Simulation summary

With HSE06 on r2SCAN geometries, we obtain for an In atom (bonded to 6 O; 3.91 Å from the defect) at an O vacancy (charge 0; the missing O was bonded to 1 In, 1 Ga and 1 Zn; nearest metals In at 1.7 Å, Zn at 2.0 Å, Ga at 2.1 Å, Zn at 2.8 Å and Ga at 3.1 Å) in a-InGaZnO4 cooled at a rate of 3 × 10¹² K/s (remark: such values missed their lab check, which had only other elements; a learned potential made the glass; it may ionize in a larger cell) a ¹¹⁵In quadrupole coupling C_Q (eQV_zz/h) of 187 MHz.